{"compound": "bare Ru(0001) vs. a-HfO2 (6.7 OH/nm²)", "system": "initial uptake of dichlorobis(cyclopentadienyl)hafnium after the inhibitor bis(dimethylamino)dimethylsilane (100 Pa; a full layer wherever it stays), precursor at 10 Pa", "method": "transition-state theory on rev-vdW-DF2//r²SCAN+rVV10 (no better than guessing on published processes)", "remark": "this method missed its lab check on sticking probabilities; first steps on ideal surfaces, not a film's selectivity; one patch of a glass that a learned potential made; the limits are for a further step that takes 1 s or no time; this approach missed its lab check on selectivity; uptake on HfO2 is rough; uptake on Ru(0001) is rough", "lower limit of log10 of the uptake-rate ratio Ru(0001)/HfO2 at 150 °C": 1.9, "lower limit of log10 of the uptake-rate ratio Ru(0001)/HfO2 at 250 °C": 1.0, "lower limit of log10 of the uptake-rate ratio Ru(0001)/HfO2 at 350 °C": 0.4, "upper limit of the log10 uptake-rate ratio Ru(0001)/HfO2 at 150 °C": 4.2, "upper limit of the log10 uptake-rate ratio Ru(0001)/HfO2 at 250 °C": 2.7, "upper limit of the log10 uptake-rate ratio Ru(0001)/HfO2 at 350 °C": 1.7}